Computed values

amorphous multicomponent oxide with In, Ga and Zn cations in a mole ratio of 3:1:2, In atom (bonded to 5 O; 3.58 Å from the defect) at an O vacancy (charge +2; the missing O was bonded to 2 In and 2 Zn; nearest metals Zn at 1.9 Å, In at 2.2 Å, In at 2.3 Å, Zn at 2.5 Å and In at 3.6 Å) by LAK on r2SCAN geometries (remark: such values missed their lab check, which had only other elements; a learned potential made the glass) => QCC C_Q for In-115 259 MHz
amorphous In2O3, In atom (with a share of the trapped electrons; neighbours O at 2.18, 2.19, 2.20 and 2.25 Å; nearest metal In at 3.04 Å; 2.29 Å from the defect) at interstitial H (charge -1; as a hydroxyl; nearest metals In at 2.3 Å, In at 2.6 Å, In at 2.7 Å, In at 2.8 Å and In at 3.0 Å) by DFT (r2SCAN) (remark: such values missed their lab check, which had only other elements; a learned potential made the glass; it may ionize in a larger cell; metals trap two of the electrons, and in HSE06 such forms are almost never as stable as charge +1; includes a lasting rearrangement of the glass) => QCC C_Q for In-115 -109 MHz, quadrupole asymmetry parameter η 0.60
underdense amorphous InGaZnO4 of density 5.24 g/cm³, In atom (bonded to 4 O; 3.75 Å from the defect) at interstitial H (charge -1; as H on metal; nearest metals Zn at 1.6 Å, Zn at 1.7 Å, Ga at 2.7 Å, Zn at 3.1 Å and In at 3.1 Å) by DFT (r2SCAN) (remark: such values missed their lab check, which had only other elements; a learned potential made the glass; usually not the lowest form at this charge) => QCC C_Q for In-115 253 MHz, quadrupole asymmetry parameter η 0.34
amorphous In-Zn oxide (In:Zn = 5:1), In atom (bonded to 6 O; 3.87 Å from the defect) at an O vacancy holding one H (charge +1; as H on metal; the missing O was bonded to 3 In and 1 Zn; nearest metals In at 2.0 Å, Zn at 2.5 Å, In at 2.6 Å, In at 2.8 Å and In at 3.0 Å) by HSE06 on r2SCAN geometries (remark: such values missed their lab check, which had only other elements; a learned potential made the glass) => QCC C_Q for In-115 243 MHz
indium gallium oxide (amorphous, 1 In per 1 Ga), In atom (bonded to 6 O; 2.73 Å from the defect) at interstitial H (charge -1; as a hydroxyl; nearest metals Ga at 2.6 Å, In at 2.6 Å, In at 2.6 Å, In at 2.7 Å and In at 3.2 Å) by LAK on r2SCAN geometries (remark: such values missed their lab check, which had only other elements; a learned potential made the glass; it may ionize in a larger cell; metals trap two of the electrons, and in HSE06 such forms are almost never as stable as charge +1) => QCC C_Q for In-115 -97 MHz
amorphous In-Ga-Zn oxide (In:Ga:Zn = 2:1:1), In atom (bonded to 5 O; 3.68 Å from the defect) at an O vacancy holding one H (charge -1; as H on metal; the missing O was bonded to 3 In and 1 Ga; nearest metals In at 1.8 Å, In at 2.4 Å, Ga at 2.6 Å, In at 3.5 Å and In at 3.6 Å) by HSE06 on r2SCAN geometries (remark: such values missed their lab check, which had only other elements; a learned potential made the glass; it may ionize in a larger cell; metals trap two of the electrons, and in HSE06 such forms are almost never as stable as charge +1; includes a lasting rearrangement of the glass) => QCC C_Q for In-115 -94 MHz
amorphous multicomponent oxide with In, Ga and Zn cations in a mole ratio of 3:1:1, In atom (neighbours O at 2.09, 2.10, 2.19, 2.22, 2.32 and 2.62 Å; nearest metal Zn at 2.98 Å; 3.04 Å from the defect) at interstitial H (charge +1; as a hydroxyl; nearest metals In at 2.6 Å, In at 2.6 Å, In at 3.0 Å, Ga at 3.2 Å and In at 3.8 Å) by DFT (r2SCAN) (remark: such values missed their lab check, which had only other elements; a learned potential made the glass) => QCC C_Q for In-115 295 MHz, quadrupole asymmetry parameter η 0.57
amorphous multicomponent oxide with In, Ga and Zn cations in a mole ratio of 4:2:3, In atom (bonded to 6 O at 2.10 to 2.29 Å), melt-quench model no. 5, without defects by r2SCAN with semicore states (remark: such values missed their lab check, which had only other elements; a learned potential made the glass) => QCC C_Q for In-115 -162 MHz
amorphous In-Ga-Zn oxide (In:Ga:Zn = 4:1:1), In atom (bonded to 5 O and 1 H; to 5 O without the defect; 1.91 Å from the defect) at interstitial H (charge -1; as H on metal; nearest metals In at 1.8 Å, In at 1.9 Å, Zn at 3.1 Å, In at 3.3 Å and Ga at 3.3 Å) by LAK on r2SCAN geometries (remark: such values missed their lab check, which had only other elements; a learned potential made the glass; usually not the lowest form at this charge) => QCC C_Q for In-115 170 MHz
amorphous multicomponent oxide with In, Ga and Zn cations in a mole ratio of 2:2:1, In atom (bonded to 5 O; 3.29 Å from the defect) at interstitial H (charge +1; as a hydroxyl; nearest metals Zn at 2.5 Å, Zn at 2.7 Å, Ga at 2.8 Å, In at 2.8 Å and In at 2.9 Å) by DFT (r2SCAN) (remark: such values missed their lab check, which had only other elements; a learned potential made the glass) => QCC C_Q for In-115 148 MHz, quadrupole asymmetry parameter η 0.55
amorphous multicomponent oxide with In, Ga and Zn cations in a mole ratio of 1:1:2, In atom (bonded to 6 O at 2.12 to 2.30 Å), melt-quench model no. 6, without defects by r2SCAN with semicore states (remark: such values missed their lab check, which had only other elements; a learned potential made the glass) => QCC C_Q for In-115 -144 MHz
amorphous multicomponent oxide with In, Ga and Zn cations in a mole ratio of 1:1:4, In atom (bonded to 6 O at 2.09 to 2.41 Å), melt-quench model no. 2, without defects by r2SCAN with semicore states (remark: such values missed their lab check, which had only other elements; a learned potential made the glass) => QCC C_Q for In-115 -130 MHz
amorphous multicomponent oxide with In, Ga and Zn cations in a mole ratio of 10:1:1, In atom (bonded to 5 O; to 6 O without the defect; 3.89 Å from the defect) at an O vacancy holding two H (charge 0; as two H on metals; the missing O was bonded to 3 In and 1 Zn; nearest metals In at 2.1 Å, In at 2.2 Å, Zn at 2.3 Å, In at 3.1 Å and In at 3.2 Å) by LAK on r2SCAN geometries (remark: such values missed their lab check, which had only other elements; a learned potential made the glass) => QCC C_Q for In-115 -306 MHz
amorphous multicomponent oxide with In, Ga and Zn cations in a mole ratio of 1:3:2, In atom (bonded to 4 O; to 5 O without the defect; 3.51 Å from the defect) at an O vacancy holding two H (charge 0; as two H on metals; the missing O was bonded to 2 In, 1 Ga and 1 Zn; nearest metals In at 1.6 Å, Ga at 1.8 Å, Zn at 2.7 Å, In at 3.3 Å and Ga at 3.8 Å) by HSE06 on r2SCAN geometries (remark: such values missed their lab check, which had only other elements; a learned potential made the glass; the structure isn't a minimum in HSE06; includes a lasting rearrangement of the glass) => QCC C_Q for In-115 -144 MHz
indium zinc oxide (amorphous, 1 In per 3 Zn), In atom (bonded to 5 O; to 6 O without the defect; 2.68 Å from the defect) at interstitial H (charge +1; as a hydroxyl; nearest metals Zn at 2.4 Å, Zn at 2.5 Å, Zn at 2.6 Å, In at 2.7 Å and Zn at 2.8 Å) by LAK on r2SCAN geometries (remark: such values missed their lab check, which had only other elements; a learned potential made the glass; includes a lasting rearrangement of the glass) => QCC C_Q for In-115 -241 MHz
indium zinc oxide (amorphous, 1 In per 2 Zn), In atom (bonded to 5 O; 2.54 Å from the defect) at an O vacancy holding two H (charge +2; as one H on metal and a hydroxyl; the missing O was bonded to 2 In and 2 Zn; nearest metals Zn at 1.9 Å, In at 2.0 Å, In at 2.3 Å, Zn at 3.0 Å and Zn at 3.5 Å) by DFT (r2SCAN) (remark: such values missed their lab check, which had only other elements; a learned potential made the glass) => QCC C_Q for In-115 102 MHz, quadrupole asymmetry parameter η 0.41